Formula	Symmetry	System	Theory	Remark	Substitution energy [eV]
Sr3CuPtO6	C2/c	Cr substituting for Pt, 1 in 4	DFT-r2SCAN	not the ground state	-4.02
Mg2CuAl	P4mm	Ca substituting for Mg (next to 1 Al, 4 Cu and 8 Mg), 1 in 16	AM05	doubtful: it includes the strain energy of another functional's geometry	0.11
molybdenum hemicarbide	P-31m, trigonal	Cu<sub>Mo</sub>, 1 in 18	DFT-PBEsol	doubtful	1.45
ZnIrMg<sub>6</sub>	I4/mmm, tetragonal	Sn<sub>Zn</sub>, 1 in 9	DFT-HSE06	doubtful	0.67
Hf2As	P31m	Sb substituting for As (site 1 of 2), 1 in 9	DFT-PBEsol	-	1.68
VPt2Pd6	Fmmm	Co substituting for Pt, 1 in 6	DFT-r2SCAN	doubtful	0.12
Al<sub>3</sub>FeY<sub>3</sub>Si<sub>2</sub>	P-62m, hexagonal	Ga<sub>Si</sub>, 1 in 6	DFT-PBEsol	-	0.47
Ba<sub>4</sub>SbSe<sub>2</sub>Br	I4/mmm, tetragonal	P<sub>Se</sub>, 1 in 8	AM05	doubtful: it includes the strain energy of another functional's geometry	2.66
CdFrCl<sub>3</sub>	P6<sub>3</sub>/mmc, hexagonal	S<sub>Cl</sub>, 1 in 18	DFT-PBEsol	-	2.87
WTa<sub>2</sub>Hf<sub>2</sub>C<sub>5</sub>	R-3m, rhombohedral	Mo<sub>W</sub>, 1 in 4	DFT-r2SCAN	-	-0.28
Pb4S2SeTe	P-1	I substituting for Te, 1 in 4	r²SCAN+SOC	doubtful: it includes the strain energy of another functional's geometry	-0.17
copper zinc tin selenide	I-42m, tetragonal	Sc<sub>Sn</sub>, 1 in 4	PET-OMat-S+D3(BJ) (machine-learned potential)	-	-2.40